LAK on r2SCAN geometries gives an O vacancy with one H 3.6 Å away (charge 0; as H on metal; the missing O was bonded to 3 In and 1 Ga; the metals nearest to the vacant site are Zn at 1.7 Å, Ga at 1.8 Å, In at 2.5 Å, Zn at 2.9 Å and Zn at 3.5 Å) in non-crystalline In–Ga–Zn oxide with [In]:[Ga]:[Zn] = 3:1:2 (remark: not checked against measurements; a learned potential made the glass; this form is never the stable one in HSE06) a standard deviation of the complete electron paramagnetic resonance line shape from hyperfine coupling to indium, gallium and hydrogen nuclei of 65.9 mT, a root-mean-square width of the entire electron spin resonance spectrum arising from indium, gallium and hydrogen hyperfine interactions (neglecting the nucleus that broadens it most) of 16.6 mT and an unpaired-spin participation ratio relative to the cell size (about 170 atoms) of 0.048. CCSD(T)//ωB97X-D3(BJ) gives gaseous CuBr (name: copper monobromide) an AEA of 1.37 eV. HSE06 ΔSCF on r2SCAN geometries gives an In atom (with a share of the trapped electrons; neighbours O at 2.16, 2.25, 2.27 and 2.28 Å; nearest metal Zn at 2.72 Å; 1.8 Å from the defect) at an O vacancy (charge 0; the missing O was bonded to 2 In and 2 Zn; nearest metals Zn at 1.4 Å, In at 1.8 Å, Zn at 2.3 Å, In at 3.1 Å and Zn at 3.2 Å) in amorphous In-Ga-Zn oxide (In:Ga:Zn = 1:3:2) (remark: not checked against measurements; a learned potential made the glass) an In 3d binding energy relative to the average for indium in the defect-free film of -0.32 eV. r2SCAN ΔSCF on r2SCAN+rVV10 geometries predicts that a C atom (bonded to H, 2 C and Ru; one of 7 alike) of intact adsorbed Ru(EtCp)2 on bare, unpassivated (101̄0) AlN (areal coverage of 0.59 per square nanometer) (remark: its lab check passed, but had no case like this; partly dissociated, with a bond stretched by over 18%) has a binding energy E_b of the carbon 1s level with respect to the vacuum level of the surface without adsorbates (calibrated to one measured line) of 289.36 eV. HISS predicts that H-decorated C_Si near the (001) Si–HfO₂ interface (top interface HfO₂/Si(001), no. 1, 3.2 Å on the Si side) (remark: one site in one model; one charge is only metastable; the passivant doesn't stay bonded at the defect; its depth differs with its charge; the same calculation in HSE06 missed its lab check) has a trap energy E_T − E_V for the +1/0 transition, referenced to the Si valence band of 1.67 eV. PBEsol on HSE06 geometries predicts that a Mo_Zn center in zinc oxide (charge +3, spin 1/2, about Cs symmetry, nucleus: Mo with 5 O at 1.79 to 2.16 Å, part of the defect and with the most spin) (remark: not checked against measurements) has a quadrupole coupling constant e²qQ/h of ⁹⁵Mo of -4.93 MHz. r²SCAN predicts that Rh at the Σ19 (116)[1-10] symmetric tilt grain boundary in bcc Mo (one solute atom per 0.61 nm²) (remark: not checked against measurements) has a solute energy at the most stable free-surface site on either side of the fracture, relative to substitutional solution in bulk Mo (negative = segregates) of -1.79 eV. HSE gives an Ag_Al center in α-aluminum oxide (R3̄c, no. 167) (spin-polarized, total moment 1 μB at charge state -1 and 0 μB at charge state -2) (remark: from an extrapolated curve; such barriers missed their lab check, and real ones can be far lower) a height of the crossing point above the initial-state minimum in the configuration coordinate diagram, hole capture at q = -2 of 1.05 eV.